{"compound": "monoclinic HgNpGe2O8", "space_group": "No. 12", "method": "r2SCAN", "convex hull distance ΔE_hull [meV per atom]": 99, "cohesive energy [eV/atom]": 4.81, "crystal density [g cm⁻³]": 5.89, "formation energy E_f calculated with spin–orbit coupling (SOC) [eV/atom]": -1.896}
{"compound": "cubic Ca3LaSb3", "space_group": "No. 198", "method": "r2SCAN+rVV10", "Sb 5p-band center vs. VBM (occupied states) [eV]": -1.72}
{"compound": "monoclinic Tl2InPuBr6", "space_group": "No. 14", "method": "r2SCAN+U", "average QTAIM atomic volume of Tl [Å3]": 33.6, "average QTAIM atomic volume of In [Å3]": 31.9, "average QTAIM atomic volume of Pu [Å3]": 21.5, "average QTAIM atomic volume of Br [Å3]": 40.8}
{"compound": "cubic Na8SnSb4", "space_group": "No. 227", "method": "r2SCAN+rVV10", "Sb 5p-band center vs. VBM (occupied states) [eV]": -1.15}
{"compound": "tetragonal BaIn2Te4", "space_group": "No. 87", "method": "r2SCAN + SOC", "spin-orbit-induced spin splitting in the valence band [meV]": 0.00, "spin-splitting coefficient αVB [eV Å]": 0.00, "conduction-band spin splitting [meV]": 0.00, "spin-splitting parameter α of the conduction band [eV Å]": 0.00}
{"compound": "rhombohedral Na3CeBr6", "space_group": "No. 146", "method": "HSE06", "calculated Eg [eV]": 4.84}
{"compound": "monoclinic Mg2Au2Ga3", "space_group": "No. 12", "method": "r2SCAN", "perceptual lightness L*": 86, "a* coordinate in CIELAB color space": 0.00, "b*": 0.00, "CIELAB chroma": 1}
{"compound": "orthorhombic Ni2O(BO3)", "space_group": "No. 62", "method": "r2SCAN+U", "single-crystal elastic constant C44 [GPa]": 44.9, "single-crystal elastic constant C55 [GPa]": 107, "single-crystal elastic constant C66 [GPa]": 48.1}
{"compound": "orthorhombic FeZnGe", "space_group": "No. 47", "method": "r2SCAN", "single-crystal elastic constant C44 [GPa]": 30.5, "single-crystal elastic constant C55 [GPa]": 46.6, "single-crystal elastic constant C66 [GPa]": 80.9}
{"compound": "monoclinic Ca3Au4Zn2", "space_group": "No. 12", "method": "r2SCAN", "Fermi-level DOS projected onto Ca 3d orbitals (per eV per Ca atom)": 0.42, "Fermi-level DOS projected onto Au 5d orbitals (per eV per Au atom)": 0.047, "Fermi-level DOS projected onto Zn 3d orbitals (per eV per Zn atom)": 0.005}
{"compound": "hexagonal EuAu3(CN)6·3H2O", "space_group": "No. 193", "method": "r2SCAN+rVV10", "current spin polarisation P [%]": -26}
{"compound": "tetragonal CsAcTa2O7", "space_group": "No. 123", "method": "r2SCAN", "n-type DOS effective mass [m_0]": 1.4, "conduction band effective density of states Nc at 300 K [cm^-3]": 4.2e+19, "energy difference between the first and second conduction bands [eV]": 0.03, "mh [m_0]": 2.7, "mh* (DOS) [m_0]": 5.0, "VB effective density of states at 300 K [cm^-3]": 2.8e+20}
{"compound": "monoclinic NaNi2CoO6", "space_group": "No. 12", "method": "r2SCAN+U", "first-neighbor distance r(Ni–O) [Å]": 1.86, "first-neighbor distance r(Co–O) [Å]": 1.89, "first-neighbor distance r(Na–O) [Å]": 2.42}
{"compound": "SrCaO2", "space_group": "I41/amd", "method": "r2SCAN", "effective mass of electrons [m_0]": 0.56}
{"compound": "hexagonal SrC6", "space_group": "No. 194", "method": "r2SCAN", "shear modulus μ [GPa]": 97.4, "Young modulus [GPa]": 239, "Poisson ratio (ν)": 0.23, "crystal density [g cm⁻³]": 3.33, "bulk modulus B [GPa]": 92.3, "universal elastic anisotropy index": 17}
{"compound": "monoclinic Ti3C2O", "space_group": "No. 12", "method": "r2SCAN", "single-crystal elastic constant C46 [GPa]": 4.5}